Computed values

Y4ZrN5 (space group I4/m), (110) surface, ending in Y over N by r²SCAN => surface energy σ 1.83 J m⁻²